baddeleyite (zirconia), H on the O site, threefold O site, charge -1, no free-carrier scattering, averaged over directions by r²SCAN + T-matrix and Boltzmann transport (remark: this method missed its lab check on dopants that give free carriers; the defect's scattering is probably a little low; the change in the bonds probably reaches beyond the atoms calculated; the host's anharmonic force constants fit less well than usual; sensitive to a small gap between the defect's levels) => threshold defect concentration (lowering the lattice thermal conductivity at 300 K by 10%) 6.1e+19 cm⁻³
CCHCHCC adsorbed on the Rh(100) surface by optB88-vdW//rev-vdW-DF2 (remark: the same calculation in rev-vdW-DF2 missed its lab check) => formation energy (against CH4(g) and H2(g)) 5.36 eV
monoclinic HfO2 (P21/c), C on O's site next to S on O's site, charge -1, spin 1/2, on the O site with 4 Hf at a mean 2.20 Å and the O site with 3 Hf at a mean 2.08 Å, about C1 symmetry by PBEsol on HSE06 geometries (remark: this charge is never the stable one) => net spin on all the C atoms 0.45 electrons, net spin on all the Hf atoms 0.20 electrons, net spin on all the O atoms 0.12 electrons, net spin on all the S atoms 0.23 electrons
adsorbed In 4-mer on O-modified Mo(110) (2×1 adlayer, θ = 1/2, threefold-coordinated sites), lowest flat-lying form by r²SCAN+rVV10 => shortest In-In distance within the cluster 3.05 Å, shortest distance to a surface O atom 2.38 Å, net Bader charge on the cluster 1.50 e, net Hirshfeld spin moment on the cluster 0.0 μB, adhesion energy against the free cluster frozen in this shape (positive if bound) 7.57 eV
bare Ge(100), with buckled dimers (p(2×2)), Hf atom (bonded to 3 N and 5 C, and to Ge of the surface) of intact adsorbed HfCp(NMe2)3, coverage 0.78 per nm² by r²SCAN+rVV10 (remark: partly dissociated, with a bond stretched by over 18%) => shortest bond length Hf-N 2.08 Å, longest bond length Hf-N 2.42 Å, shortest bond length Hf-C 2.46 Å, longest bond length Hf-C 2.59 Å, bond length Hf-Ge (to the surface) 2.92 Å, height above the adsorbate-free surface's top heavy atom 2.2 Å
hexagonal gallium nitride, Ce on the Ga site, charge +1 by DFT (r2SCAN) => distance from Ce to N (the 3 nearest N) 2.18 Å, stretching force constant between Ce and N (the 3 nearest N) 9.4 eV/Å², distance from Ce to N (the 4th nearest N) 2.22 Å, stretching force constant between Ce and N (the 4th nearest N) 8.1 eV/Å²
Si0.5Ge0.5(100)-(2×1), with one H on each dimer atom, Ga atom (in C2H6Ga; bonded to 2 C, and to Si of the surface) of the adsorbed product of the step Si-H* + GaMe3 → Si-GaMe2* + CH4, coverage 0.82 per nm² by PBEsol ΔSCF on r²SCAN+rVV10 geometries (remark: not checked against measurements; one random arrangement of the alloy; the product may have lower forms) => core-level Ga 2p3/2 binding-energy shift (relative to Ga bonded to 3 C in gaseous GaMe3) -1.50 eV
Sb at the Cu Σ3 (111)[1-10] symmetric tilt GB (fcc), one solute atom per 0.66 nm² by DFT (r2SCAN) (remark: not checked against measurements) => free-surface segregation energy from a substitutional site in bulk Cu (negative if bound) (solute at its most stable site on either fracture surface) -1.97 eV
amorphous indium-gallium oxide (1:2 In:Ga), H atom (neighbours Ga at 1.61 Å (which has 3 O); nearest O at 2.71 and 2.76 Å) at an O vacancy holding one H (charge -1; as H on metal; the missing O was bonded to 3 Ga; nearest metals Ga at 1.9 Å, Ga at 2.1 Å, Ga at 2.4 Å, Ga at 2.7 Å and Ga at 3.4 Å) by DFT (r2SCAN) (remark: such values missed their lab check, which had only other elements; a learned potential made the glass; it may ionize in a larger cell; metals trap two of the electrons, and in HSE06 such forms are almost never as stable as charge +1) => quadrupole coupling C_Q of ²H 0.064 MHz, field-gradient asymmetry η 0.12
In-Ga-Zn oxide (amorphous, 1:1:2 metal atomic ratio), O atom (bonded to 1 Ga and 2 Zn; 3.30 Å from the defect) at an O vacancy with one H 3.4 Å away (charge -1; as H on metal; the missing O was bonded to 1 Ga and 3 Zn; the metals nearest to the vacant site are Zn at 1.5 Å, Ga at 1.6 Å, Zn at 2.8 Å, Zn at 3.3 Å and Zn at 3.4 Å) by DFT (r2SCAN) (remark: such values missed their lab check; a learned potential made the glass; metals trap two of the electrons, and in HSE06 such forms are almost never as stable as charge +1) => quadrupole coupling C_Q of ¹⁷O 5.14 MHz, field-gradient asymmetry η 0.37
In-Ga-Zn oxide (amorphous, 1:4:1 metal atomic ratio), O atom (neighbours Zn at 1.93 Å (which has 5 O), Zn at 1.95 Å (4 O), Ga at 2.05 Å (5 O), In at 2.47 Å (4 O); 3.47 Å from the defect) at an O vacancy (charge 0; the missing O was bonded to 1 In, 1 Ga and 1 Zn; nearest metals Ga at 1.5 Å, In at 1.8 Å, Zn at 2.5 Å, Ga at 3.3 Å and Ga at 3.5 Å), 1 eV broadening, energy scale calibrated to ZnO's measured peak by r²SCAN with a full core hole (remark: not checked against measurements; a learned potential made the glass) => peak cross-section of the O K-edge absorption (1st of 3 peaks) 1.06 Mb, peak cross-section of the O K-edge absorption (2nd of 3 peaks) 0.82 Mb, peak cross-section of the O K-edge absorption (3rd of 3 peaks) 0.42 Mb
a Si dangling bond (backed by three O) with added S near the interface of SiO2 on the polar faces of 4H-SiC, 4.6 Å into the amorphous SiO2 from interface 1, the Si face, (0001), of 4H-SiC against SiO2 by HISS (remark: one site in one model; the site was built around H, so may be tight; a lower structure may be missing; not checked against measurements) => binding energy (positive if bound) relative to a free S atom (charge 0 before and after) 3.64 eV, binding energy (positive if bound) relative to a free S atom (charge -1 before and after) 4.99 eV, binding energy (positive if bound) relative to a free S atom (Fermi level at the VBM of 4H-SiC) 1.23 eV, binding energy (positive if bound) relative to a free S atom (Fermi level at mid-gap of 4H-SiC) 3.07 eV, binding energy (positive if bound) relative to a free S atom (Fermi level at the CBM of 4H-SiC) 4.99 eV
amorphous indium-gallium oxide (1:1 In:Ga), 12 O atoms (those within 4 Å of the defect) at an O vacancy (charge +2; the missing O was bonded to 3 In and 1 Ga; nearest metals In at 2.4 Å, In at 2.4 Å, Ga at 2.5 Å, In at 2.6 Å and Ga at 3.1 Å) by DFT (r2SCAN) (remark: not checked against measurements; a learned potential made the glass; includes a lasting rearrangement of the glass; without the cell's charged background, about 0.2 eV higher per unit of positive charge) => mean initial-state O 1s binding-energy shift (relative to the same atoms without the defect) 0.21 eV
3-atom Au nanocluster on a bare rutile TiO2(110) support, lowest flat-lying form by r²SCAN+rVV10 (remark: depends on the slab's thickness) => shortest Au-Au distance within the cluster 2.55 Å, shortest distance to a surface O atom 2.23 Å, net Bader charge on the cluster 0.13 e, net Hirshfeld spin moment on the cluster 0.6 μB, adhesion energy against the free cluster frozen in this shape (positive if bound) 2.84 eV
amorphous gallium-zinc oxide (2:1 Ga:Zn), Zn atom (bonded to 4 O; 3.41 Å from the defect) at an O vacancy (charge +2; the missing O was bonded to 2 Ga and 1 Zn; nearest metals Zn at 2.2 Å, Ga at 2.9 Å, Ga at 3.4 Å, Ga at 3.4 Å and Zn at 3.4 Å) by DFT (r2SCAN) (remark: such values missed their lab check; a learned potential made the glass; includes a lasting rearrangement of the glass) => quadrupole coupling C_Q of ⁶⁷Zn 22.3 MHz, field-gradient asymmetry η 0.28
the aqueous oxidation of the Ge-H bond of Ge(GeH3)(OH)2-H (a cluster model of germanium) by H2O2, 3 further explicit waters, etchant at 1 mol/L, an alternative to the lowest path found, one-step oxidation by LC-ωPBE-D3(BJ)/SMD//B3LYP-D4 (remark: this method missed its lab check; ωB97M-V's barriers for Ge and SiGe are far above those from measured etch rates) => Gibbs energy barrier at 25 °C (largest rise from the reactants or any minimum reached first) 188.0 kJ/mol
ordered Hf0.5Zr0.5O2 (Pc), C on the O site paired with Sc on the Hf site, polar orthorhombic phase, Hf and Zr in alternate (001) planes, charge 0, spin 1/2, on the O site with 2 Hf and 1 Zr at a mean 2.11 Å, about C1 symmetry, nucleus: O with 2 Zr at 2.12 to 2.25 Å, 1 Sc at 2.14 Å and 1 Hf at 2.21 Å, 2.75 Å from the atom with the most spin by PBEsol on HSE06 geometries (remark: this charge is never the stable one) => isotropic ¹⁷O hyperfine coupling a -12.2 MHz, axial ¹⁷O hyperfine coupling b (A∥ = a + 2b) -5.07 MHz, quadrupole coupling eQVzz/h of ¹⁷O -1.09 MHz, net spin on the atom (in its Voronoi cell) 0.036 electrons
amorphous indium-zinc oxide (1:1 In:Zn), O atom (bonded to 3 In at 2.08 to 2.12 Å), defect-free, quenched sample 5 by DFT (r2SCAN) (remark: such values missed their lab check; a learned potential made the glass) => quadrupole coupling C_Q of ¹⁷O 6.26 MHz, field-gradient asymmetry η 0.37
one adsorbed Zn atom on an Au(111) substrate by RPBE (remark: the same calculation in r2SCAN+rVV10 missed its lab check on metal adatoms) => adsorption energy from the free atom (negative if bound) -0.619 eV
Zn-doped Ge (Fd-3m, 3.12 at.% substitutional Zn, 1.4×10²¹ cm⁻³), periodic array of neutral dopants, at the undoped r2SCAN lattice, no spin-orbit coupling, conduction band edge taken at L by HSE06 on r²SCAN geometries (remark: this method missed its lab check) => rise of the absorption edge (undoped host with as many holes in rigid bands) 1.288 eV, optical effective mass (undoped host with as many holes in rigid bands) 0.357 m_e, unscreened plasma energy (undoped host with as many holes in rigid bands) 3.25 eV
bare silver (111) substrate, band of the antisymmetric C-H stretch of CH3 bonded to Si (6 modes per cell) at the reacting site after the step SiMe3(NMe2) → SiMe3* + NMe2*, 1.2 nm² cell by DFT (PBEsol) (remark: not checked against measurements; the product may have lower forms) => infrared intensity (per cell, field normal to the surface) 14 km/mol
polar Pca2₁ phase of Hf0.5Zr0.5O2 with 6.25 cat.% Er and compensating vacancies on 1.56% of O sites, (111) film at -2% biaxial strain, one quasi-random Hf15Zr15Er2O63 cell, uniform polarization reversal through the tetragonal structure by DFT (LDA) (remark: the same calculation in r2SCAN+rVV10 missed its lab check; real films switch at far lower fields) => intrinsic coercive field from the path's steepest slope (forward) 8.1 MV/cm, intrinsic coercive field from the path's steepest slope (backward) 7.3 MV/cm
niobium carbide (Fm-3m), La on the Nb site, rich limits set by the pure elements or spontaneous vacancies, ignoring other compounds by optB86b-vdW on r²SCAN geometries (remark: not checked against measurements; may not be converged with the cell's size) => solution energy (Nb-rich, La from bulk La) 2.73 eV, solution energy (C-rich, La from bulk La) 2.60 eV
aqueous cleavage of the Si-P bond of SiH2(OH)-PH2 (a cluster model of phosphorus-doped silicon) by HF with H3O⁺, 3 further explicit waters, etchant at 1 mol/L, its parts already together, associative path by LC-ωPBE-D3(BJ)/SMD//B3LYP-D4 (remark: this method missed its lab check; no saddle was found, so a constrained structure stands in for it; in ωB97M-V/SMD it lies below a neighboring minimum, so is no barrier from that side) => Gibbs energy of the third transition state relative to the separated reactants (Si-O forms, 25 °C) 2.6 kJ/mol
alpha-alumina, Ga on the Al site paired with Zr on the Al site, charge -1, atom: O with 2 Al at 1.77 Å and 1 Zr at 2.05 Å, 2.1 Å from the defect by PBEsol ΔSCF on r²SCAN geometries (remark: such values missed their lab check) => core-level O 1s binding-energy shift (relative to the perfect crystal) -1.59 eV
clean (0001) surface of hexagonal La2O3, N atom (bonded to 2 C and Si, and to La of the surface) of intact adsorbed SiMe3(NMe2), coverage 0.83 per nm² by PBEsol ΔSCF on r²SCAN+rVV10 geometries (remark: its lab check passed, but had no case like this; a little less sure, as it converged slowly) => core-level N 1s binding energy (from the vacuum level of the adsorbate-free surface, calibrated to one measured line) 403.64 eV
amorphous indium-gallium oxide (2:1 In:Ga), O atom (bonded to 3 In and 1 Ga; 2.69 Å from the defect) at an O vacancy holding one H (charge -1; as H on metal; the missing O was bonded to 2 In and 1 Ga; nearest metals Ga at 1.8 Å, In at 2.0 Å, In at 2.4 Å, In at 3.4 Å and In at 3.5 Å) by DFT (r2SCAN) (remark: such values missed their lab check; a learned potential made the glass; it may ionize in a larger cell; metals trap two of the electrons, and in HSE06 such forms are almost never as stable as charge +1; includes a lasting rearrangement of the glass) => quadrupole coupling C_Q of ¹⁷O 2.25 MHz, field-gradient asymmetry η 0.58
second transition state in the aqueous cleavage of the Si-O bond of Si-OH at a corner of the cube Si8O12, whose other corners bear H (a cluster model of SiO2) by water (helped by H3PO4), 3 further explicit waters, etchant at 1 mol/L, associative path; at this point: Si-O breaks by ωB97M-V/SMD//B3LYP-D4 => Si-O Wiberg bond order (bond to the leaving group) 0.21, intrinsic atomic orbital charge on the central Si 1.91 e, intrinsic atomic orbital charge on the leaving O -0.75 e
reaction Sc(Me-amd)Cp2* → Sc(CH3NC(CH3)NCH2)Cp2* + H* on Al/Sc-terminated Al3Sc(111) precovered with 2.0 Me-amd per nm², 2.03 nm² cell, Me-amd: N,N'-dimethylacetamidinate by harmonic transition-state theory on RPBE//rev-vdW-DF2 (remark: may be too fast, as any rise to the separated fragments isn't counted) => log10 of the reaction probability per collision from the gas (300 °C, if the layer doesn't block it) -21.7
transition state of the gas-phase ligand exchange Ir(acac)(cod) + Al(CH3)3 → Ir(CH3)(cod) + Al(acac)(CH3)2, singlet path, step 1 of 2; acac: acetylacetonate, cod: 1,5-cyclooctadiene by ωB97X-D3(BJ) => Ir-O distance (bond that the reaction breaks) 2.09 Å, Ir-O Mayer bond order (bond that the reaction breaks) 0.57, Al-C distance (bond that the reaction breaks) 1.99 Å, Al-C Mayer bond order (bond that the reaction breaks) 0.95, Ir-C distance (bond that the reaction forms) 2.93 Å, Ir-C Mayer bond order (bond that the reaction forms) 0.16
elementary step Si3H8* → SiH3SiH2* + SiH3* on Ru/Si-terminated RuSi(110) in the CsCl structure, precovered with 14.4 Si nm⁻², 0.97 nm² cell by harmonic transition-state theory on optB88-vdW//rev-vdW-DF2 (remark: the same calculation in rev-vdW-DF2 missed its lab check on clean surfaces' barriers) => log10 of the forward rate constant in s⁻¹ (200 °C) -0.7, log10 of the forward rate constant in s⁻¹ (300 °C) 1.5, log10 of the forward rate constant in s⁻¹ (400 °C) 3.0, log10 of the reaction probability per collision from the gas (300 °C) -9.9
transition state for conversion of TaF5 and PH3 into Ta(PH2)F4 and HF by homogeneous vapor-phase protonolysis, singlet path by ωB97X-D3(BJ) => Ta-F distance (breaking bond) 2.19 Å, Ta-F Mayer bond order (breaking bond) 0.42, H-P distance (breaking bond) 1.74 Å, H-P Mayer bond order (breaking bond) 0.46, Ta-P distance (forming bond) 2.60 Å, Ta-P Mayer bond order (forming bond) 0.79